B1 N1 (F-43m), B(i), Q = +1 e, point symmetry -42m (D2d)
functional: PBEsol at r2SCAN's lattice
interatomic distance d_B–N from the defect B, averaged over 2 adjacent N atoms: 1.429 Å